Ba5Ru2O9(O2) in C2/c, (001) surface | DFT-r2SCAN | E$_{vac}$ − E$_{VBM}$ 2.86 eV
gadolinium aluminum garnet (Gd$_3$Al$_5$O$_{12}$), (110) surface | DFT-r2SCAN | E$_{vac}$ − E$_{VBM}$ 6.47 eV